{"compound": "BaIr", "space_group": "P6_3/mmc, #194", "system": "point defect C_i⁰, 32 atoms/cell", "method": "r²SCAN", "largest shift of a host atom [Å]": 0.184}
{"compound": "AgMnSe2", "space_group": "P-3m1, #164", "system": "point defect Vac_Se⁰, 36 atoms/cell", "method": "HSE", "net spin moment of the cell [μB]": 37.75, "largest spin moment on one atom [μB]": 4.461}
{"compound": "Hf3Zr3GeSi2", "space_group": "P-62m", "method": "r²SCAN", "density of states within about 0.4 eV of the Fermi level [states/eV per atom]": 0.566}
{"compound": "(110) SiSn surface", "space_group": "Pnnm, #58", "system": "H-passivated thin film, t = 9.8 Å", "method": "r²SCAN", "electron affinity [eV]": 3.65}